Simulation summary

A neutral missing calcium atom (VCa) (next to 7 Cu) in Ca4Cu3Al (space group Pmm2, #25) (32-atom simulation cell, with respect to the elemental phases) was studied in HSE (remark: doubtful: it includes the strain energy of another functional's geometry), where its formation energy equals 1.72 eV. A neutral missing copper atom (VCu) in CaZrCu2 (space group P4/mmm, #123) (32-atom simulation cell, with respect to the elemental phases) was studied in PET-MAD-S 1.6 (machine-learned potential), where its formation energy equals 0.93 eV. A neutral missing carbon atom (VC) in Si5C (space group Cmc21, #36) (C-rich environment, 60 atoms per supercell) was studied in GGA-PBEsol, where its formation energy equals 0.10 eV. A neutral In interstitial in InGa3As4 (space group Pm) (32-atom cell, from the pure elements) was studied in r2SCAN+rVV10 (remark: doubtful: a label or description may not fit the structure that was computed), where its formation energy equals 2.87 eV. Within DFT-LDA, neutral copper at an interstitial site (Cu_i) in Na2CdSnCl6 (space group R3, #146) (30-atom simulation cell, with respect to the elemental phases) (remark: doubtful: it includes the strain energy of another functional's geometry) is found to have a formation energy of 1.79 eV. Neutral oxygen at an interstitial site (O_i) in Mo4AgCuAl10 (space group Pmmm, #47) (32-atom simulation cell, with respect to the elemental phases) was studied in WC (remark: doubtful: it includes the strain energy of another functional's geometry), where its formation energy equals -1.75 eV. A neutral missing cobalt atom (VCo) (site 5 of 5) in TiTaRuCo5 (space group Pmm2, #25) (32-atom simulation cell, with respect to the elemental phases) was studied in r2SCAN+rVV10 (remark: doubtful: it includes the strain energy of another functional's geometry), where its formation energy equals 0.10 eV. Within r2SCAN+rVV10, a neutral missing calcium atom (VCa) in Ca2La3Sn3 (space group P63/mcm, #193) (32-atom simulation cell, with respect to the elemental phases) is found to have a formation energy of 1.72 eV. A neutral Mg vacancy in MgNbPd6 (space group P4/mmm) (32-atom cell, from the pure elements) was studied in r²SCAN, where its formation energy equals 3.34 eV. A neutral missing carbon atom (VC) (site 2 of 2) in Y6C3Se2 (space group C2/m, #12) (33-atom simulation cell, with respect to the elemental phases) was studied in PET-OMAD-S (machine-learned potential), where its formation energy equals 1.17 eV. A neutral H interstitial in Ti4TaC4 (space group I4/m) (36-atom cell, from the pure elements) was studied in r2SCAN+SOC (remark: doubtful: it includes the strain energy of another functional's geometry), where its formation energy equals -0.61 eV. A neutral phosphorus-on-gallium antisite defect (PGa) (site 5 of 5) in Ga5AlN2P4 (space group Cm, #8) (36-atom simulation cell, with respect to the elemental phases) was studied in HSE (remark: doubtful: it includes the strain energy of another functional's geometry), where its formation energy equals 2.47 eV. Within HSE, a neutral Te-on-Se antisite (3-fold site) in Ge8SSe2Te5 (space group Pm) (32-atom cell, from the pure elements) is found to have a formation energy of 0.25 eV. Within r²SCAN, a neutral Cr-on-Rh antisite (next to 4 Cr and 8 Rh) in Cr2Rh3 (space group I4/mmm) (25-atom cell, Cr-rich) (remark: doubtful: the cells may be in different spin or electronic states, so their differences needn't come from the stated change) is found to have a formation energy of 0.10 eV. Within r²SCAN, a neutral missing germanium atom (VGe) (next to 4 Ge) in SnGe2C (space group P-6m2, #187) (32-atom simulation cell, with respect to the elemental phases) is found to have a formation energy of 1.56 eV. Within GGA-PBEsol, a neutral missing copper atom (VCu) in Cs2RbK2CuSb2 (space group R-3m, #166) (32-atom simulation cell, with respect to the elemental phases) is found to have a formation energy of 0.60 eV.